Formula & Symmetry & Case & Method & Remark & Result & observed \\
\hline
BiSb$_{5}$Se$_{3}$Te$_{6}$ & No. 8 & neutral Cu$_{i}$ center, supercell size: 45 atoms, reference: pure elements & PET-OMAD-S+D3(BJ) (machine-learned potential) & - & formation energy 0.9 eV & - \\
Ti2CN & R-3m & - & GGA-PBE & - & density of states within about 0.2 eV of the Fermi level 0.341 states/eV per atom; mean Fermi velocity 5.867 10⁵ m/s & - \\
trigonal tellurium (0001) & No. 152 & 10.0 Å thick & HSE06+D3(BJ) & - & theoretical band gap 0.0 eV & bulk Te (P3121): band gap = 0.34 eV (bulk) \\
Hf$_{5}$C$_{2}$N$_{3}$ & No. 166 & - & PET-OMAD-S (machine-learned potential) & without LO-TO splitting & highest zone-center phonon 633 cm-1 & - \\